With r2SCAN on HSE06 geometries, we obtain for K<sub>Al</sub> in wurtzite aluminum nitride (charge +1, spin 3/2, about C3v symmetry, nucleus: Al with 4 N at 1.88 to 1.90 Å, 3.25 Å from the atom with the most spin, mean of 3 alike) (remark: a state with opposed spins is lower; the ground state is unsure) a quadrupole coupling eQVzz/h of ²⁷Al of 1.78 MHz and a net spin on the atom (in its Voronoi cell) of -0.001 electrons.